Simulation summary

crystal, symmetry, case, functional, remark, result
diamond cubic Si, Fd-3m, "Zn on Si's site next to interstitial Cu, in its lowest form at each charge", HSE06 hybrid DFT, the spin is unsure; a charge isn't stable at this strain, "charge transition level ε(+1/0) relative to the VBM at -2% biaxial strain in the (001) plane, most favorable defect orientation -0.061 eV; charge transition level ε(+1/0) relative to the VBM at +2% biaxial strain in the (001) plane, most favorable defect orientation -0.118 eV; Fermi level above E_V at which the stable charge state changes between +1 and 0, for the lowest-energy defect orientation at -1% strain under uniaxial stress along [110] -0.032 eV"
3C-SiC, -, "defect pair of phosphorus at the silicon position and a carbon vacancy, ground-state configuration in each charge state", HSE06 hybrid DFT, it may have changed its form; not checked against measurements, "charge transition level ε(+1/0) relative to the VBM at -2% biaxial strain in the (001) plane, most favorable defect orientation 2.013 eV"